Calculated properties

Formula & Case & Method & Remark & Hf 4f7/2 BE (vs. E_vac of the adsorbate-free surface, one-point calibration to experiment) [eV] \\
\hline
bare (1̄11) surface of monoclinic HfO₂ & surface Hf atom (bonded to 6 O, and to O of the adsorbate; 1.3 Å below the adsorbate-free surface's top heavy atom; one of 2 alike) beside reacted HCOOH (split into CHO2 (on Hf) and H (on O)), θ = 0.76 nm⁻² & PBEsol ΔSCF on r2SCAN+rVV10 geometries & its lab check passed, but had no case like this; its calibration, in a metal, may not carry over; other products may be lower; less sure for a transition metal in a compound & 21.34 \\